Computed values

Within r2SCAN, Ga$_2$NiSe$_4$ [P1] is found to have a formation energy from the elements of -0.57 eV atom⁻¹.
double perovskite CuIrO$_6$Sr$_2$ was studied in r2SCAN, where its nearest-neighbour bond length d(Ir–O) equals 1.93 Å, its nearest-neighbour bond length d(Cu–O) equals 1.94 Å and its nearest-neighbour bond length d(Sr–O) equals 2.60 Å.
Within HSE06, Ag$_3$Cl$_2$F$_6$U [C2/m] is found to have a computed minimum vertical gap between the valence and conduction bands of 2.96 eV.
Within r2SCAN, Mn$_6$ScSn$_6$ [P6/mmm] is found to have an elastic constant C$_{11}$ of 122 GPa, an elastic constant C$_{12}$ of 21.3 GPa, an elastic constant C$_{13}$ of 34.9 GPa, an elastic constant C$_{33}$ of 168 GPa and an elastic constant C$_{44}$ of 45.8 GPa.
ordered Ni$_3$Sn$_{0.5}$Ge$_{0.5}$ [P$\bar{6}$m2] was studied in r2SCAN, where its computed band gap equals 0.00 eV.
IrPd$_{12}$Pt$_3$ [P4/mmm] was studied in r2SCAN, where its magnetization equals 0.19 T and its degree of spin polarisation at the Fermi energy equals -9 %.
FeNi$_2$Se$_3$ [P2$_1$/m] was studied in r2SCAN+rVV10, where its μ_Fe equals 3.12 μ_B.
Within r2SCAN, MgZn$_5$ [P6/mmm] is found to have a nearest-neighbour Zn–Zn distance of 2.56 Å and a nearest-neighbour bond length d(Mg–Zn) of 2.95 Å.